Computed values

Within r2SCAN, F trapped at a vacancy of C in Mo2C [Pbcn] (F next to 4 Mo and 2 C) is found to have a d_min(F-Mo) of 2.01 angstrom, a d_min(F-C) of 2.50 angstrom, a d(F–nearest occupied ideal Mo site) of 1.71 angstrom and a distance from F to the nearest C vacancy of 1.8 angstrom.

A Hf atom (bonded to 4 N, and to N of the surface) of intact adsorbed Hf(NMe2)4 on AlN(10-10) surface with every topmost Al capped by one NH2 and every topmost N by one H (coverage 1.08 per nm²) was studied in HSE06 ΔSCF on r2SCAN+rVV10 geometries (remark: its lab check passed, but had no case like this; its calibration, in a metal, may not carry over; less sure for a transition metal in a compound), where its Hf 4f7/2 BE (vs. E_vac of the adsorbate-free surface, one-point calibration to experiment) equals 18.92 eV.

An O atom (neighbours Ga at 1.85 Å (which has 4 O), Ga at 1.86 Å (5 O), In at 2.20 Å (4 O); 3.64 Å from the defect) at an O vacancy holding one H (charge 0; as H on metal; the missing O was bonded to 1 In and 3 Ga; nearest metals Ga at 1.4 Å, Ga at 2.2 Å, In at 2.3 Å, Ga at 2.7 Å and Ga at 3.3 Å) in a-In-Ga-O (cation ratio In:Ga = 1:2) was studied in LAK on r2SCAN geometries (remark: not checked against measurements; a learned potential made the glass; it may ionize in a larger cell; this form is never the stable one in HSE06), where its isotropic component of the ¹⁷O hyperfine tensor equals -74.0 MHz, its smallest-magnitude principal value of the ¹⁷O hyperfine tensor equals -67.9 MHz, its intermediate-magnitude ¹⁷O A-tensor principal component equals -68.0 MHz and its principal ¹⁷O HFCC (largest in magnitude) equals -86.2 MHz.

2H-phase WS2 (P63/mmc) with 6.25% substitution of F for S (dopant density 2.3×10²¹ cm⁻³) (bulk layered crystal, periodic array of neutral dopants, at the undoped r2SCAN+rVV10 lattice, site symmetry m, no spin-orbit coupling) was studied in r2SCAN on r2SCAN+rVV10 geometries (remark: not checked against measurements; another form is close in energy, and other methods may prefer it), where its VBM energy of the doped crystal relative to the pristine VBM, after alignment at the host cores equals -0.042 eV, its remaining spectral weight at the top of the valence band equals 95 %, its F share of the VB edge equals 0.6 %, its VBM exchange splitting ΔE_ex (minority − majority) equals 0.043 eV, its E_C(doped) − E_C(undoped) with the host cores aligned equals -0.024 eV and its spectral weight retained by the conduction band edge equals 69 %.

Within r2SCAN molecular dynamics, one impact of a neutral 25 eV Ar atom on silicon (100)-(2×1) with each dimer atom bonded to one chlorine, after 3.4 per nm² of the chlorine is replaced by fluorine (incident along the normal, aimed at a point 0.1 Å from the highest Si atom, on a line that passes 0.58 Å from F 1.5 Å above the top and 0.10 Å from Si at the top, slab at 0 K, depths below the host's highest atom, negative above it) (remark: one trajectory, not a mean) is found to have an E_kin of the slab at 1.2 fs of 0.00 eV, an E_kin of the slab at 7.1 fs of 0.00 eV, an E_kin of the slab at 13.1 fs of 0.06 eV, an E_kin of the slab at 19.7 fs of 2.98 eV, an E_kin of the slab at 21.3 fs of 5.16 eV and an E_kin of the slab at 30.3 fs of 16.52 eV.

Within CCSD(T)//ωB97X-D3(BJ), the gas-phase ion-pair formation e⁻ + BPhCl2 → BCl2⁺ + Ph⁻ + e⁻ (remark: not checked against measurements) is found to have a minimum energy thermochemically required for the reaction at 0 K of 11.35 eV.

a Si vacancy near the interface of pseudomorphic Ge on Si(001) (7.5 Å into the Si from interface 1, at a site bonded to 4 Si) was studied in HSE06 (remark: one site in one model; shallow levels aren't counted), where its most stable charge state over the full Ge bandgap equals -2 e.

Within PBE0-D3(BJ)/SMD//B3LYP-D4 with no outer waters, the reaction [Ti(H2O)6]³⁺ + C2O4²⁻ ⇌ [Ti(C2O4)(H2O)4]⁺ + 2 H2O in aqueous solution (ligand, in any protonation state: oxalate) (remark: the same calculation in ωB97M-V/SMD missed its lab check; the method's mean absolute error on like measurements is 10.0 log units) is found to have a log10 K_assoc at T = 25 °C of 24.3.

Within HSE06, F on O's site next to F on O's site in rutile TiO2 [P42/mnm] (charge 0, spin 1, about C2 symmetry, nucleus: O with 3 Ti at 1.89 to 2.03 Å, 2.03 Å from the atom with the most spin, mean of 2 alike) is found to have a ¹⁷O A_iso of 2.84 MHz, an anisotropic ¹⁷O hyperfine coupling constant b (A∥ = a + 2b) of -1.16 MHz, a nuclear quadrupole coupling constant of ¹⁷O of 1.37 MHz, a quadrupolar asymmetry parameter η_Q of 0.78, a Voronoi atomic spin population ρ of 0.013 electrons and a spin-up minus spin-down s occupation in the atom's PAW sphere of -0.001 electrons.

Within rev-vdW-DF2, MoOCl4* → MoOCl3* + Cl* on Mo(110) precovered with 10.7 O/nm² (1.12 nm² cell) (remark: this method missed its lab check on clean surfaces' barriers; the layer rearranges into a higher form than its reference, and a lower one may exist; an adsorbed state may be short-lived; it may split as it lands; a ligand has nearly left the adsorbed molecule; the layer has a lower arrangement that the search missed; the barrier may be far too high, as the path may not begin at the reactant's lowest pose; a lower path, on which other bonds change too, may exist) is found to have a reverse barrier height, E_b,rev, from products at infinite separation on the surface of 2.02 eV.

The H_i–H_i center in HfZrO4 [Pc] (polar orthorhombic phase, Hf and Zr in alternate (001) planes, charge -2, C1 symmetry, local vibrational mode: the 3rd highest of 6) was studied in r2SCAN, where its deuterium isotope shift of the vibrational frequency in the harmonic approximation (both defect H atoms replaced by D) equals -381.9 cm⁻¹ and its harmonic frequency ratio r = ω(H,H)/ω(D,D) for the doubly deuterated defect equals 1.388.

Ga-doped antipolar orthorhombic Pbca ZrO2 with 6.25% Ga on the cation sites and 1.56% charge-compensating O vacancies on the O sites (clamped to the polar phase's (111) plane at +3% biaxial strain, in its own lowest orientation, one quasi-random Zr30Ga2O63 cell) was studied in PBEsol (remark: not checked against measurements), where its short lattice constant of the pseudocubic cell equals 5.088 angstrom, its intermediate pseudocubic lattice constant equals 5.128 angstrom and its length of the longest pseudocubic cell edge equals 5.282 angstrom.

gaseous SiHI(N(CH3)2)2 was studied in ωB97X-D3(BJ), where its μ equals 2.57 D.

The N_B–V_B center in h-BN (at the measured lattice, charge +1, spin 1, about C2v symmetry, nucleus: N with 1 N at 1.36 Å and 2 B at 1.44 to 1.45 Å, 1.36 Å from the atom with the most spin, mean of 2 alike) was studied in HSE06, where its smallest-magnitude principal value of the ¹⁴N hyperfine tensor equals -3.38 MHz, its ¹⁴N A-tensor eigenvalue of intermediate magnitude equals -4.00 MHz, its largest-magnitude principal value of the ¹⁴N hyperfine tensor equals 4.14 MHz and its core-polarization contribution to the ¹⁴N isotropic hyperfine coupling constant equals -2.19 MHz.

Within r2SCAN molecular dynamics, a recoil event initiated on the oxygen sublattice of InGaZnO4 (layered, Ga/Zn-ordered structure, axes b < a < c, bonded to 1 Ga and 3 In, 182-atom cell at 0 K, kicked about 3° off [-100], 28° from pointing at a bonded neighbour, on a line that passes 1.1 Å from the In atom 2.0 Å ahead, one trajectory after a recoil of 22.6 eV) (remark: may be off, as a trajectory didn't conserve energy well) is found to have an E_kin of the PKA at 311.6 fs of 0.12 eV.

As on N's site next to P on N's site in wurtzite GaN [P63mc] (charge +1, C1 symmetry, local vibrational mode: the 2nd highest of 3, in a phonon gap) was studied in r2SCAN (remark: its lab check passed, but had no case like this), where its harmonic vibrational wavenumber equals 469 cm⁻¹.

an In vacancy near the interface of Al2O3 on In-terminated InP(001) (1.2 Å into the InP from interface 1, the upper cation-terminated (001) face of InP against Al2O3, at a site bonded to 2 O + 2 P) was studied in HISS (remark: one site in one model; the same calculation in HSE06 missed its lab check), where its disproportionation energy U_eff for 2 D^q → D^(q+1) + D^(q−1), q = -2 equals 0.14 eV.

Within ωB97X-D3(BJ), the gas-phase ligand exchange WHBr4 + BH3 → WH2Br3 + BH2Br is found to have a reacting W-Br bond length in reactant 1 of 2.42 angstrom, a first-reactant Mayer bond order for the W–Br bond that undergoes reaction of 1.16, a first reactant's Hirshfeld charge on tungsten of 0.38 e, a reacting B-H bond distance in reactant 2 of 1.20 angstrom, a Mayer bond order in reactant 2 of the B–H bond involved in the reaction of 0.98 and a Hirshfeld atomic charge q(B) in the second reactant of 0.18 e.

the gas-phase proton-transfer reaction WOCl2I2 + HI → WOClI3 + HCl was studied in ωB97X-D3(BJ), where its molar activation entropy from infinitely separated reactants along the singlet reaction path at 1 bar and 298 K equals -148.2 J/(mol K) and its ZPE contribution to ΔH‡ relative to the separated reactants on the singlet surface equals -0.7 kJ mol⁻¹.

Within PBEsol with a finer k-mesh on r2SCAN+rVV10 geometries, WZ Al0.86Sc0.14N(0001) between (0001)-oriented titanium plates with no voltage across them (8 cation planes thick, ordered alloy with zigzag chains of the rarer cation, hcp Ti strained to fit the film, single domain) (remark: the same calculation in HSE06 missed its lab check; an interface reacted) is found to have an n-type SBH (polarization away from the interface) of 0.62 eV, an electron SBH at the interface on the head side of the polarization vector of 1.62 eV, a hole Schottky barrier height with polarization pointing away from the interface of 2.78 eV and a p-type Schottky barrier with polarisation pointing towards the interface of 1.78 eV.

Within r2SCAN+rVV10, the band of the bend of OH bonded to two Hf (the 2nd highest in wavenumber of 4 such; one mode per cell) at the reacting site before the step O-H* + O-MoO2Cl* → (O)2MoO2* + HCl (earlier: MoO2Cl2 binds at O-H and loses Cl as HCl) on OH-covered monoclinic HfO2(-111) (2.3 terminal OH nm⁻², 2.3 bridging OH nm⁻²) (1.3 nm² cell) (remark: such values missed their lab check in r2SCAN+rVV10; other bonds also changed, which the equation doesn't show) is found to have an ω_harm of 882 cm⁻¹ and a harmonic wavenumber after deuteration (H → D) of 647 cm⁻¹.

the product adduct in the gas-phase ligand-exchange reaction of SiHI2CH3 with Al(CH3)3 to give SiI2(CH3)2 and AlH(CH3)2 (singlet) was studied in PW6B95-D3(BJ)//ωB97X-D3(BJ) (remark: not checked against measurements), where its H − H(separated reactants) at 298 K equals -51.8 kJ mol⁻¹.

Within r2SCAN+rVV10, a metal–insulator–metal stack (P42/nmc HfO2 (100) film, TaN (111) electrodes with Ta termination, short-circuited) (8 cation planes thick, clamped to the polar phase's lattice, pseudocubic indices, fourfold axis in the plane along the polar phase's long axis, rock-salt TaN strained to fit the film, abrupt single-domain model) (remark: not checked against measurements; an electrode reconstructed; an electrode reconstructed in the reference capacitor) is found to have a total energy of the capacitor minus that of its polar-film counterpart of 116 meV per formula unit and an interface-and-field contribution to the energy relative to the polar capacitor of 0.25 J/m².

Within RPBE on r2SCAN geometries, La_i in amorphous Ni60Nb40 (relaxed from the largest voids, mean over sites) (remark: not checked against measurements; a learned potential made the glass) is found to have a formation energy in the La-rich limit (bulk La reference) of 1.75 eV.